Computed values

compound & symmetry & system & method & remark & result \\
\hline
non-crystalline In–Ga–Zn oxide with [In]:[Ga]:[Zn] = 2:3:1 & - & 12 Zn atoms, no defects, quench #4 & r²SCAN with semicore states & such values missed their lab check; a learned potential made the glass & mean absolute ⁶⁷Zn quadrupolar coupling constant C_Q over all sites 22.0 MHz; mean absolute ⁶⁷Zn C_Q of the 9 ZnO4 sites 22.6 MHz; mean absolute ⁶⁷Zn C_Q of the 3 ZnO5 sites 20.5 MHz \\
OsAl & Pm-3m & vacancy-mediated Cd diffusion, occupying the Os lattice site, associated with a missing Os atom & optB86b-vdW on r²SCAN geometries & not checked against measurements; an upper bound; activation energies built on it missed their lab check & E$_{m}$ (3D) 2.95 eV; peak energy of the highest impurity–vacancy exchange step, measured from the most strongly bound impurity–vacancy pair 1.76 eV \\
gaseous LaCl2I & - & name: dichloroiodolanthanum & G0W0@ωB97X-D3(BJ)//ωB97X-D3(BJ) & not checked against measurements & binding energy of the occupied level numbered 7 from the HOMO, degenerate sets counted once 20.3 eV; binding energy of the occupied level numbered 8 from the HOMO, degenerate sets counted once 23.3 eV; binding energy of the occupied level numbered 9 from the HOMO, degenerate sets counted once 23.7 eV; binding energy of the occupied level numbered 10 from the HOMO, degenerate sets counted once 27.5 eV; binding energy of the occupied level numbered 11 from the HOMO, degenerate sets counted once 27.6 eV \\
V_C near the interface of Al$_{2}$O$_{3}$ on the 4H polytype of SiC, (0001) face & - & in 4H-SiC, 4.0 Å from Si-face Al$_{2}$O$_{3}$/4H-SiC(0001) interface 1, site coordinated by 4 Si & HISS & one site in one model; the same calculation in HSE06 missed its lab check & effective correlation energy U (negative for negative-U behavior), charge state +1 0.10 eV; effective correlation energy U (negative for negative-U behavior), charge state 0 1.25 eV; effective correlation energy U (negative for negative-U behavior), charge state -1 0.06 eV \\